Calculated properties

Calculations on an isolated slab with 8 metal-atom layers built from bulk P21/c ZrO2 in the (011) orientation (3 HCl adsorbed on each surface per 38 Å² cell) with r2SCAN+rVV10 (remark: not checked against measurements) yield an interlayer spacing between cation layers 1 and 2 (numbered from the surface, averaged over both faces) of 1.641 Å, an interlayer spacing between cation layers 2 and 3 (numbered from the surface, averaged over both faces) of 2.091 Å, an interlayer spacing between cation layers 3 and 4 (numbered from the surface, averaged over both faces) of 1.601 Å and an interlayer spacing between cation layers 4 and 5 (numbered from the surface, averaged over both faces) of 2.135 Å.
With r2SCAN+rVV10, we obtain for a freestanding (011)-oriented Hf0.5Zr0.5O2 thin film 8 cation layers thick, cut from the ferroelectric orthorhombic Pca2_1 phase (c-axis polarization, alternating hafnium and zirconium planes, uptake of 2 OH⁻ per 37 Å² on the positive face and as many H⁺ on the negative face) (remark: not checked against measurements) a separation of cation layers 1 and 2 (layer 1 at the face with positive polarization charge) of 1.523 Å, a separation of cation layers 2 and 3 (layer 1 at the face with positive polarization charge) of 1.849 Å, a separation of cation layers 3 and 4 (layer 1 at the face with positive polarization charge) of 1.701 Å, a separation of cation layers 4 and 5 (layer 1 at the face with positive polarization charge) of 1.717 Å, a separation of cation layers 5 and 6 (layer 1 at the face with positive polarization charge) of 1.707 Å and a separation of cation layers 6 and 7 (layer 1 at the face with positive polarization charge) of 1.811 Å.
Calculations on an isolated slab with 5 metal-atom layers built from bulk P21/c HfO2 in the (100) orientation (uncovered surfaces) with r2SCAN+rVV10 (remark: not checked against measurements) yield a cation interlayer distance d_1,2, counted from the higher-vacuum-level face of 2.187 Å, a cation interlayer distance d_2,3, counted from the higher-vacuum-level face of 2.785 Å, a cation interlayer distance d_3,4, counted from the higher-vacuum-level face of 2.203 Å and a cation interlayer distance d_4,5, counted from the higher-vacuum-level face of 2.734 Å.